{"formula": "Cr1 O24 Sr7 Ta4 V4", "sg": "P-42m, #111", "xc": "r²SCAN+U", "formation energy per atom [eV atom⁻¹]": -3.13}
{"formula": "Ni1 Pt2", "sg": "R-3m, #166", "xc": "r²SCAN", "average volume per atom [A^3/atom]": 14.2}
{"formula": "Fe1 Mn1 N4 Si2", "sg": "Pc, #7", "xc": "r²SCAN", "modulus of rigidity [GPa]": 97, "Young's modulus [GPa]": 249}
{"formula": "Ba6 O26 Sr21", "sg": "Fm-3m, #225", "xc": "r²SCAN", "volumetric mass density [g/cc]": 5.25, "decomposition energy (negative if stable) [meV/atom]": 44, "E_coh [eV atom⁻¹]": 5.17, "N(E_F) [per eV per atom]": 0.11}